Simulation summary

formula & symmetry & case & theory & largest spin moment on one atom [μB] \\
\hline
YAsS & Pnma, #62 & phosphorus substituting for sulfur, 1 in 16 & DFT (PBEsol) & 0.339 \\